First-principles data

Compound  Case  Theory  Remark  Result
hydroxylated α-Al2O3(0001), with 15.3 bridging OH per nm²  band of the antisymmetric Si-C stretch of CH3 bonded to Si (mixed with the rock of CH3 bonded to Si; 2 modes per cell) at the reacting site after the step O-H* + SiMe3(NMe2) → O-SiMe3* + HNMe2, 1.4 nm² cell  r²SCAN+rVV10  not checked against measurements; the product may have lower forms  IIR per cell (E ⊥ surface) 19 km/mol
(2×1)-reconstructed Si(100) surface with each dimer capped by one OH and one H and all OH on the same side of the row  band of the twist of CH2 bonded to C and N (mixed with the rock of CH3 bonded to C; the lower in wavenumber of 2 such; one mode per cell) at the reacting site after the step O-H* + Hf(NEtMe)4 → O-Hf(NEtMe)3* + HNEtMe, cell area 1.2 nm²  rev-vdW-DF2  not checked against measurements; the product may have lower forms  IIR per cell (E ⊥ surface) 0.1 km/mol
bare (110)-oriented Mo  band of the in-plane vibration of H bonded to three Mo (mixed with the up-and-down vibration of H bonded to three Mo; 4 modes per cell) at the reacting site after the step H2 → H* + H* (H2 dissociates at a bond to H), cell area 1.1 nm²  rev-vdW-DF2  not checked against measurements; the product may have lower forms  IIR per cell (E ⊥ surface) 1.5 km/mol
dried amorphous SiO2 slab with a free OH coverage of 1.4 per nm² and strained Si exposed at the surface  band of the Si-O stretch of OH bonded to Si (mixed with the motion of the slab's own bonds; one mode per cell) at the reacting site before the step O-H* + HfCl4 → O-HfCl3* + HCl, cell area 1.5 nm²  GGA-PBEsol  not checked against measurements; one small patch, and a learned potential made the glass  IIR per cell (E ⊥ surface) 20 km/mol
AlN(10-10) with NH2 and H coadsorbed one per site on all first-layer Al and N atoms respectively  band of the antisymmetric N-H stretch of NH2 bonded to Al and Hf (one mode per cell) at the reacting site after the step N-H* + HfCl4 → N-HfCl3* + HCl, cell area 0.9 nm²  r²SCAN+rVV10  not checked against measurements; noisy force constants; the product may have lower forms  IIR per cell (E ⊥ surface) 0.0 km/mol
hydroxylated m-HfO2(-111) surface (OH coverage: 2.3 nm⁻² terminal, 2.3 nm⁻² bridging)  band of the bend of OH bonded to two Hf (the 3rd highest in wavenumber of 4 such; one mode per cell) at the reacting site after the step O-H* + SiMe3(NMe2) → O-SiMe3* + HNMe2, cell area 1.3 nm²  r²SCAN+rVV10  not checked against measurements; the product may have lower forms  IIR per cell (E ⊥ surface) 2.2 km/mol
otherwise H-covered 3C-SiC(001)-2×1  band of the C-C stretch of CH bonded to C and Si (one mode per cell) at the reacting site after the step C2H2(g) → C2H2* (at the two atoms of one dimer (bare Si and bare Si)), cell area 1.5 nm²  r²SCAN+rVV10  not checked against measurements; the product may have lower forms  IIR per cell (E ⊥ surface) 0.2 km/mol
bare GaAs(110)  band of the Ga-Cl stretch of Cl bonded to Ga (one mode per cell) at the reacting site after the step HfCl4 → HfCl3* + Cl*, cell area 1.4 nm²  rev-vdW-DF2  not checked against measurements; the product may have lower forms  IIR per cell (E ⊥ surface) 4.4 km/mol
β-Si3N4(0001) with surface densities of 6.0 nm⁻² for NH2 and 6.0 nm⁻² for NH  band of the twist of SiH2 bonded to I and N (mixed with the bend of NH bonded to two Si; skeletal bend at SiH2 bonded to I and N; one mode per cell) at the reacting site after the step N-H* + SiH2I2 → N-SiH2I* + HI, cell area 1.5 nm²  rev-vdW-DF2  not checked against measurements; the product may have lower forms  IIR per cell (E ⊥ surface) 37 km/mol
bare (0001)-oriented Ru  band of the C-H stretch of CH3 bonded to N (the 4th highest in wavenumber of 5 such; 2 modes per cell) at the reacting site after the step Hf(NMe2)4 → Hf(NMe2)3* + NMe2*, cell area 1.0 nm²  GGA-PBEsol  not checked against measurements; the product may have lower forms  IIR per cell (E ⊥ surface) 2.6 km/mol
OH-terminated amorphous InGaZnO4 (6.9 OH nm⁻²)  band of the bend of OH bonded to Ga (the lower in wavenumber of 2 such; one mode per cell), cell area 1.2 nm²  GGA-PBEsol  not checked against measurements; one small patch, and a learned potential made the glass; rough, from few k-points  in-plane infrared intensity Ix + Iy per cell 82 km/mol
Si0.5Ge0.5(100), with OH on each dimer's Si and H on its Ge, on alternate sides of the row  band of the Ge-H stretch of GeH bonded to Ge and two Si (mixed with the Ge-H stretch of GeH bonded to two Ge and Si; 2 modes per cell), cell area 1.2 nm²  r²SCAN+rVV10  not checked against measurements; this method's intensities are noisy on Si and Ge, and weak ones by twofold or more; one random arrangement of the alloy  IIR per cell (E ⊥ surface) 14 km/mol